Calculated properties

Calculations on the reaction Al(CH3)2Cl2* → Al(CH3)2Cl* + Cl* on Al/Cu-terminated θ-CuAl2(101) with r2SCAN+rVV10//rev-vdW-DF2 (remark: this method puts whole depositions too far uphill) yield an energy change of the surface reaction, each species adsorbed on its own of -0.53 eV.
With rev-vdW-DF2, we obtain for Al(CH3)2Cl* + RuF5* → Al(CH3)2ClF* + RuF4* on RuAl(110) (Al/Ru termination) (remark: this method puts whole depositions too far uphill; an adsorbate has partly split) an energy change of the surface reaction, each species adsorbed on its own of -1.24 eV.
With ωB97M-V//r2SCAN+rVV10 with a CCSD(T) cluster correction, we obtain for the reaction O-AlMeCl* + OH → O-AlCl(OH)* + Me (ligand's substitution by a radical; following O-H* + AlMe2Cl → O-AlMeCl* + CH4; the grafted Al is bonded to one O and one OH of the surface) on α-cristobalite SiO2(101) with 4.9 single silanols per nm² (1.63 nm² cell) (remark: not checked against measurements) a ΔE_rxn from the separated reactants to the separated products of -1.97 eV, a product-complex energy relative to the separated reactants (products adsorbed, not yet desorbed) of -2.08 eV and a product desorption energy of 0.12 eV.
Calculations on the reaction AlH2(Me-amd)* → AlH2* + Me-amd* on Al-terminated NiAl(100) (Me-amd: N,N'-dimethylacetamidinate) with rev-vdW-DF2 (remark: this method puts whole depositions too far uphill) yield an energy change of the surface reaction, each species adsorbed on its own of 0.18 eV.
Calculations on the dissociation of adsorbed H2 into 2 H adatoms on Ir(111) at a Cp coverage of 2.5 nm⁻² (supercell area of 1.61 nm²) with rev-vdW-DF2 (remark: not checked against measurements) yield an energy change of the surface reaction, each species adsorbed on its own of -0.82 eV.
Calculations on the surface step Ru(acac)2* + O* → Ru(acac)* + CH3C(O)2CHC(CH3)O* on the ruthenium (10-11) surface (acac: acetylacetonate) with RPBE//rev-vdW-DF2 (remark: this method puts whole depositions too far uphill; close to its periodic image, so may depend on the cell's size) yield an energy change of the surface reaction, each species adsorbed on its own of 0.13 eV.
Calculations on the reaction SiCl2N(C(CH3)(NCH(CH3)2))(CH(CH3)2)* → iPr-amd* + SiCl2* on Ni/Si-terminated NiSi(010) (axes b < a < c) (iPr-amd: N,N'-diisopropylacetamidinate) with r2SCAN+rVV10//rev-vdW-DF2 (remark: not checked against measurements) yield an energy change of the surface reaction, each species adsorbed on its own of -0.93 eV.
Calculations on the reaction Si-O + HF → Si-F + H-O of one molecule with one Si-O bond in amorphous phase of Y2Si2O7 (at a typical Si–O–Si linkage of 134°, breaking bond 1.64 Å, target Si bonded to 4 O, leaving O to 2 Si) with PBE0-D3(BJ) on r2SCAN+rVV10 geometries (remark: the same calculation in r2SCAN+rVV10 missed its lab check on reaction energies; a learned potential made the glass; the search is unsure in glasses with a metal) yield a product-state energy with the free molecule plus empty glass as the zero of energy (negative = more stable) of 0.64 eV.
With rev-vdW-DF2//r2SCAN+rVV10, we obtain for the reaction AsH2* → AsH* + H* (decomposition of an adsorbed fragment; the group's H moves to a surface Ge atom that is two bonds from its site, and its As atom bonds to a surface Ge atom that is two bonds from its site) at the two atoms of one dimer (Ge-AsH2 and Ge-H) on Ge monolayer on Si(001)-(2×1), bare except at the reaction site (2.36 nm² supercell) (remark: not checked against measurements; a bare dimer is flat rather than buckled in some state; a state with two lone dangling bonds may have a lower, spin-polarized form) an energy of reaction of 0.30 eV.
With RPBE//rev-vdW-DF2, we obtain for the reaction Co(CO)4* + O* → Co(CO)3* + CO2* on the Co(0001) surface (remark: this method puts whole depositions too far uphill; a ligand is bound by another atom than usual) an energy change of the surface reaction, each species adsorbed on its own of 0.03 eV.
With RPBE//rev-vdW-DF2, we obtain for CNH* dissociation into NH* and C* on the Si/Ti-terminated Ti5Si3(0001) surface (remark: not checked against measurements; the program warned about an electronic state; an adsorbed atom has sunk below the surface) an energy change of the surface reaction, each species adsorbed on its own of -3.38 eV.
With r2SCAN+rVV10//rev-vdW-DF2, we obtain for the reaction cyclo[CH(Si)CHCHCHCH]* → (Cp)* + Si* on Si-terminated HfSi(210) (axes b < c < a) (remark: not checked against measurements) an energy change of the surface reaction, each species adsorbed on its own of -0.92 eV.
Calculations on the etch step SF4(g) → F (on 1 Hf) + F (on 2 Hf) + SF2 (on 1 O), with the surface's Hf-O parted (SF4 breaking its S-F bond) on bare (001) surface of monoclinic HfO2 (1.06 nm² supercell) with RPBE//r2SCAN+rVV10 (remark: not checked against measurements; the surface is metastable, as it has a lower form) yield a reaction energy from the separated reactants to the product of -3.64 eV.
With RPBE//r2SCAN+rVV10, we obtain for the reaction SiH2(g) + H* → SiH3* (insertion in a surface bond) at a surface Si atom on hydrogen-covered 4H-SiC(0001) (0.98 nm² supercell) (remark: not checked against measurements; a structure isn't fully relaxed) a product energy referenced to the separated reactants, at the energetically preferred site found of -2.01 eV.
With RPBE//r2SCAN+rVV10, we obtain for the ligand transfer F* + Al(CH3)3 → CH3* + AlF(CH3)2, which hands CH3 to a top Hf atom (originally bonded to 6 F; already with 2 CH3 in place of as many F) on (100) HfF4 (1.52 nm² supercell) (remark: not checked against measurements; the ligand ends on another atom; the product has a lower form) a ΔE_rxn (separated reactants → separated products) of 1.19 eV.
Calculations on the reaction Mo(cyclo[CCHCHCHCH])* → Mo* + cyclo[CCHCHCHCH]* on Si-terminated hexagonal MoSi2(10-11) with rev-vdW-DF2 (remark: this method puts whole depositions too far uphill) yield an energy change of the surface reaction, each species adsorbed on its own of 1.56 eV.
Calculations on the reaction SiH4* + Cl* → SiH3* + HCl* on Rh(211) precovered with 5.6 Cl per nm² (1.07 nm² cell) with optB88-vdW//rev-vdW-DF2 (remark: not checked against measurements; an adsorbed state may be short-lived; only a state on top of the layer, and a chemisorbed one may have been missed; it may split as it lands) yield an energy change of the surface reaction, each species adsorbed on its own of -1.40 eV.
Calculations on the reaction Zr(CH3CH(CH2)CH3)Cp2Cl* → Zr(CH3C(CH2)CH3)Cp2Cl* + H* on Al-terminated D023-ZrAl3(110) with rev-vdW-DF2 (remark: this method puts whole depositions too far uphill) yield an energy change of the surface reaction, each species adsorbed on its own of 0.02 eV.
Calculations on the reaction Ti-O + HCl → Ti-Cl + H-O of one molecule with one Ti-O bond in amorphous phase of SrTiO3 (local environment of one typical 1.83 Å bond: 5 O around the attacked Ti, 2 Ti and 2 Sr around the departing O, with angles of 90°, 94° and 129° to the bond at the latter) with r2SCAN+rVV10 (remark: this method missed its lab check on reaction energies; a learned potential made the glass; other bonds change too; the search is unsure in glasses with a metal; the molecule falls apart with no barrier; the attacked bond doesn't fully break) yield a product-state energy with the free molecule plus empty glass as the zero of energy (negative = more stable) of 0.17 eV.
Calculations on the reaction Si-O + H2S → Si-SH + H-O of one molecule with one Si-O bond in organosilicate glass (SiCOH) with 25% of its bridges as Si-CH2-Si (Si32C16O48H32 model) (at a typical Si–O–Si linkage of 136°, breaking bond 1.62 Å, target Si bonded to 4 O, leaving O to 2 Si) with r2SCAN on r2SCAN+rVV10 geometries (remark: the same calculation in r2SCAN+rVV10 missed its lab check on reaction energies; the glass is a bond-switching model) yield a product-state energy with the free molecule plus empty glass as the zero of energy (negative = more stable) of 1.69 eV.
Calculations on the loss of one H atom from adsorbed HCOOH to the Mo(110) surface, leaving COOH* and H*, at a N(CH3)2 precoverage of 4.5 per nm² (supercell area of 1.12 nm²) with optB88-vdW//rev-vdW-DF2 (remark: not checked against measurements; the layer rearranges into a higher form than its reference, and a lower one may exist) yield an energy change of the surface reaction, each species adsorbed on its own of -0.61 eV.
Calculations on the reaction SiH3CH3* → SiH2CH3* + H* on Si-terminated PtSi(011) (axes b < a < c) precovered with 7.6 F per nm² (1.58 nm² cell) with r2SCAN+rVV10//rev-vdW-DF2 (remark: not checked against measurements; the surface itself rearranges; the layer rearranges into a lower form than its reference; it may split as it lands; an adsorbed state may be short-lived; the layer has a lower arrangement that the search missed; may include a further rebuilding of the surface) yield an energy change of the surface reaction, each species adsorbed on its own of -0.12 eV.
With optB88-vdW//rev-vdW-DF2, we obtain for *CH2N(CH)CH2CH2N → *CHN(CH)CH2CH2N + *H on the Co/Si-terminated CoSi2(110) facet (remark: not checked against measurements) an energy change of the surface reaction, each species adsorbed on its own of 0.00 eV.
With r2SCAN+rVV10//rev-vdW-DF2, we obtain for the decomposition of surface-bound SiCl2I2 to surface-bound SiClI2 and Cl on Si-terminated ZrSi2(021) (c < a < b) (remark: not checked against measurements) an energy change of the surface reaction, each species adsorbed on its own of -1.80 eV.